Task: estimate the r2SCAN+rVV10 on r2SCAN geometries result for an added Ni atom in a-LaAlO3 (charge 0, mean over cells) (remark: not checked against measurements; a learned potential made the glass).
Answer: migration energy barrier to a distance of 10 Å, referenced to the lowest site 1.83 eV